When Mg2NbN3(13-3) surface (C2/c) is calculated with DFT (r2SCAN), the ionization energy is 4.51 eV.

When Cu2CdSnTe2S2 (Fmm2) is calculated with hybrid DFT (HSE06), the calculated direct band gap is 0.56 eV.

When half-Heusler LaPtBi (F-43m) is calculated with DFT (r2SCAN), the theoretical density is 10.80 g/cm^3, the E_compound − E_competing phases is -72 meV/atom, the cohesive energy per atom is 5.13 eV/atom and the density of states at the Fermi level is 0.01 per eV per atom.

When SrNiAl4 (Pmma) is calculated with r²SCAN, from the Fermi surface, the average Drude plasma frequency is 3.29 eV.

We ran DFT (r2SCAN) on MgCd3Se4(110) surface (P-43m) and found that its surface energy per unit area is 0.41 J m-2.

When BaPr2PdO5 (P4/mbm) is calculated with hybrid DFT (HSE06) (remark: without spin-orbit coupling), the min[E_CB2(k) − E_CB1(k)] for k near the CBM (HSE06, up to 5 eV) is 0.00 eV.

When melilite-type Ho2Be2SiO7 is calculated with hybrid DFT (HSE06) (remark: 4f levels left out), the calculated electronic band gap is 6.90 eV.

We ran PBEsol against the same structure relaxed again on magnesium tantalate (P42/mnm) (compare: structure) and found that its PBEsol total energy minus that of the lower structure in the attempt's report is 5 meV/atom.

When C15 ZrMo2(100) surface is calculated with DFT (r2SCAN), the surface energy per unit area is 2.81 J m-2.

We ran BEEF-vdW, on RPBE's structures on Sc5Sb2Te2(100) surface (Cmce) and found that its BEEF-vdW oxygen adsorption energy E_ads is -3.35 eV.

We ran DFT (r2SCAN) on Sc2Nb3Si3 (Amm2) and found that its ΔEf is -0.74 eV/atom.

When zinc blende beryllium selenide is calculated with derived from a search for surface states (r²SCAN), the semilocal Eg(surface)/Eg(bulk) is 91 %.

When Y5Tl2Te2 (Cmce) is calculated with r²SCAN+rVV10, the net spin moment is 0.33 Bohr magnetons per atom.

When Ba2Ge (Pnma) is calculated with r²SCAN+rVV10, the shear modulus μ is 13 GPa and the E-modulus is 33 GPa.

When HfSi2O6 (C2/c) is calculated with r²SCAN+rVV10, the atomic volume is 12.5 A^3/atom.

When rubidium magnesium chloride (P63/mmc) is calculated with r²SCAN+U, scaled to measurement, the r²SCAN+U emission energy Eem of Mn²⁺ is 1.97 eV.